CN4Ti3V2 (space group R-3m) (under uniaxial strain of +2.4% in the [11-20] direction, other dimensions fixed) was studied in DFT-LDA, where its density of states N(E) averaged over approximately E_F ± 0.2 eV equals 0.506 states/eV per atom, its strain-induced change in total energy equals 8.941 meV per atom and its uniaxial stress (+ tensile, − compressive) equals 13.45 GPa.